Calculated properties

Compound & Symmetry & Case & Functional & Remark & Result \\
\hline
cubic diamond (carbon) & - & substitutional chromium dopant (CrC), S = 1 center with charge 0, pseudo-T_d symmetry & DD-PBE0 on HSE06 geometries & - & total carbon spin population 0.08 electrons; total chromium spin population 1.92 electrons \\
gas-phase EI fragmentation pathway Co(CO)₃(NO) + e⁻ → [Co(CO)₃]⁺ + NO + 2e⁻ & - & - & CCSD(T)//ωB97X-D3(BJ) & not checked against measurements; a large triples correction & thermochemical threshold at 0 K 9.57 eV \\
HfZrO4 & Pc & Sr on Hf's site next to Sr on Hf's site, polar orthorhombic phase, Hf and Zr in alternate (001) planes, charge -1, spin 1/2, about C1 symmetry, nucleus: Zr with 7 O at 2.02 to 2.29 Å, 3.99 Å from the atom with the most spin & DD-PBE0 on HSE06 geometries & this charge is never the stable one; the isotropic part is numerically unsure by about 3 MHz; the isotropic part lacks core polarization & a_iso(⁹¹Zr) -19.5 MHz \\
metathesis reaction SiF₄ + AlI₃ → SiF₃I + AlFI₂ in the gas phase & - & - & ωB97X-D3(BJ) & - & length of the newly formed Si–I bond in the first product 2.37 Å; Mayer bond order of the new Si-I bond in the first product 1.26; net atomic charge of Si in the first product by Hirshfeld partitioning 0.53 e; length of the new aluminum–fluorine bond in the second reaction product 1.64 Å; Al–F Mayer bond order in the second product (new bond) 1.14; Hirshfeld charge on Al in the second product 0.50 e \\